Simulation summary

With PBEsol at r2SCAN's lattice, we obtain for gallium incorporated on the titanium sublattice complexed with a hydrogen interstitial in rutile (titanium dioxide) (charge state 0, C1 symmetry) (remark: the perfect host has unstable modes in r2SCAN) a H–O bond length at the defect of 0.994 Å and a H···O distance from the defect H atom to the nearest acceptor it points toward of 2.07 Å. Calculations on tungsten incorporated on the indium sublattice complexed with zinc on the gallium site in monoclinic InGaZnO₄ (IGZO) [P2/m] (with an ordered cation distribution, In sublattice site surrounded by 6 O at 2.19 Å on average, net spin moment 1 μB when the charge is +1 and 2 μB when it is 0, in a metastable geometry when it is +1) with HISS (remark: this method missed its lab check) yield an E(+1/0) - E_VBM of 3.31 eV and an E_CBM - E(+1/0) of 0.73 eV.